r2SCAN run on Na₁₅Sc₂Se₃ in #166 finished: net magnetic moment μ = 0.00 Bohr magnetons per atom
r2SCAN+U run on Ba₆Sr₄Mg₂Ga₂OsTa₂W₃O₃₀ in #71 finished: net magnetic moment μ = 0.00 Bohr magnetons per atom
r2SCAN run on HgZn₂S₃ in #43 finished: net magnetic moment μ = 0.00 Bohr magnetons per atom
HSEsol run on CaIn2S4 in Fd-3m finished: net magnetic moment μ = 0.00 Bohr magnetons per atom
PBEsol run on Zr₂H in #224 finished: net magnetic moment μ = 0.00 Bohr magnetons per atom
r2SCAN+U run on BaMn₂VO₄(AsO₄) in #122 finished: net magnetic moment μ = 0.00 Bohr magnetons per atom
r2SCAN+rVV10 run on Zn3Sn2Te5 in Cm finished: net magnetic moment μ = 0.00 Bohr magnetons per atom
r2SCAN+rVV10 run on BaSn₂S₂ in #164 finished: net magnetic moment μ = 0.00 Bohr magnetons per atom